Calculated properties

## ordered ZrMoAl₀.₇₅Ga₀.₂₅ (space group Amm2, orthorhombic)
PET-OMat-S (machine-learned potential) results
lowest optical phonon at the zone centre (negative if imaginary): 52.97 cm⁻¹

## C₂GeN₄ (space group Pn3̄m, cubic), with the lattice vectors of SiC₂N₄
DFT-r2SCAN results
lowest optical phonon at the zone centre (negative if imaginary): -293.5 cm⁻¹

## ScMnAsO (space group P4/nmm), -0.5% biaxial strain in the (001) plane
DFT-HSE06 results
remark: doubtful
lowest optical phonon at the zone centre (negative if imaginary): 27.98 cm⁻¹

## MoNi5 (space group Cmmm), at 8 GPa
DFT-r2SCAN results
lowest optical phonon at the zone centre (negative if imaginary): 177.8 cm⁻¹

## Hg₂MgTe₆Zn₃ (space group P3m1, trigonal)
DFT-r2SCAN results
lowest optical phonon at the zone centre (negative if imaginary): 16.88 cm⁻¹

## ordered Ge₀.₆₂₅Si₀.₃₇₅ (space group Cm, monoclinic), +1% (010) biaxial strain
DFT-r2SCAN results
lowest optical phonon at the zone centre (negative if imaginary): 76.68 cm⁻¹

## GeSi₂Sn₃ (space group Imm2, orthorhombic), -1.5% (001) biaxial strain
DFT-r2SCAN results
lowest optical phonon at the zone centre (negative if imaginary): 62.85 cm⁻¹

## Ag₃KSe₄Ti (space group P4̄3m, cubic)
PET-OMat-S (machine-learned potential) results
lowest optical phonon at the zone centre (negative if imaginary): 35.51 cm⁻¹

## NaSr2LaSe4 (space group P2/m), -0.5% biaxial strain in the (001) plane
DFT-PBEsol results
lowest optical phonon at the zone centre (negative if imaginary): 61.32 cm⁻¹
mean electronic relative permittivity: 5.898
long-wavelength refractive index (mean over directions): 2.429

## COScY (space group P6₃mc, hexagonal), with the lattice vectors of YAlCO
DFT-PBEsol results
lowest optical phonon at the zone centre (negative if imaginary): 75.36 cm⁻¹
mean electronic relative permittivity: 8.880
long-wavelength refractive index (mean over directions): 2.980

## CaCuMg (space group P4/nmm, tetragonal)
MACE-MPA-0 (machine-learned potential) results
lowest optical phonon at the zone centre (negative if imaginary): 92.20 cm⁻¹

## Pt3Au2 (space group P-3m1)
HISS results
lowest optical phonon at the zone centre (negative if imaginary): 23.05 cm⁻¹

## Ir₂Mg₆Rh (space group P3̄m1, trigonal)
DFT-PBEsol results
lowest optical phonon at the zone centre (negative if imaginary): 67.28 cm⁻¹
resistivity from phonons at 300 K (in the basal plane): 8.707 μΩ cm
resistivity from phonons at 300 K (along c): 13.22 μΩ cm
electron-phonon coupling constant λ: 0.199
electrons' mean free path at 300 K: 16.31 nm

## Mo₂Si (space group I4/mcm, tetragonal), [100]–[001] shear strain: +1.8%
DFT-PBEsol results
lowest optical phonon at the zone centre (negative if imaginary): 141.4 cm⁻¹

## AsCdPSn (space group R3m, rhombohedral)
DFT-PBEsol results
lowest optical phonon at the zone centre (negative if imaginary): 45.05 cm⁻¹

## ordered GaTe₀.₂₅S₀.₇₅ (space group P3m1, trigonal), -2.25% biaxial strain parallel to (0001), zero out-of-plane strain
vdW-DF2 results
lowest optical phonon at the zone centre (negative if imaginary): 12.21 cm⁻¹

## IrRbTe₂ (space group P6₃/mmc, hexagonal), with the lattice vectors of CsIrTe₂
DFT-PBEsol results
lowest optical phonon at the zone centre (negative if imaginary): 21.14 cm⁻¹

## ordered InP₀.₂₅As₀.₅Sb₀.₂₅ (space group R3m, rhombohedral)
PET-OMat-S (machine-learned potential) results
lowest optical phonon at the zone centre (negative if imaginary): 28.84 cm⁻¹
mean lattice thermal conductivity at 300 K: 7.456 W/(m K)
lattice thermal conductivity across the c axis at 300 K: 8.270 W/(m K)
lattice thermal conductivity along the c axis at 300 K: 5.829 W/(m K)
mean lattice thermal conductivity at 300 K with a single isotope of each element: 7.472 W/(m K)

## Al₃NP₂ (space group P6₃mc, hexagonal)
DFT-r2SCAN results
lowest optical phonon at the zone centre (negative if imaginary): 64.94 cm⁻¹

## AuF₆Na (space group R3̄m, rhombohedral), at 1.5 GPa
DFT (LDA) results
lowest optical phonon at the zone centre (negative if imaginary): -92.05 cm⁻¹

## Cl₆STl₂ (space group Immm, orthorhombic)
HISS results
lowest optical phonon at the zone centre (negative if imaginary): 27.68 cm⁻¹

## Br₆KPb₂Tl (space group R3, rhombohedral), with the lattice vectors of KTlSn₂Br₆
MACE-MPA-0 (machine-learned potential) results
lowest optical phonon at the zone centre (negative if imaginary): 32.00 cm⁻¹

## InNb₃Zn₂ (space group P4/mmm, tetragonal), with the lattice vectors of Hf₃Zn₂In
DFT-PBEsol results
lowest optical phonon at the zone centre (negative if imaginary): 74.57 cm⁻¹

## BiTl₄ (space group P3̄m1, trigonal)
DFT-r2SCAN results
lowest optical phonon at the zone centre (negative if imaginary): 18.93 cm⁻¹